Computed values

The aluminum-hafnium pair (Al_{La}–Hf_{La}) in A-type lanthanum sesquioxide (lowest-energy structure taken separately for each charge) was studied in DD-r2SCAN (remark: not checked against measurements), where its relaxation volume in charge state +1 with the Fermi level at the valence band maximum equals -10.7 Å³, its defect relaxation volume in charge state +1 at E_F = E_CBM equals -10.2 Å³, its dΔE_f/dε for (001) in-plane biaxial strain (positive in tension), q = +1, ε_F = 0 at the VBM equals 424 meV/%, its strain derivative of the defect formation energy for uniaxial stress along [100] (tensile strain positive), charge state +1, E_F at the VBM, minimum over defect orientations equals 70 meV/% and its upper limit over orientations of the formation energy vs. tensile strain slope, uniaxial stress along [100], charge +1, Fermi energy at the valence band edge equals 89 meV/%.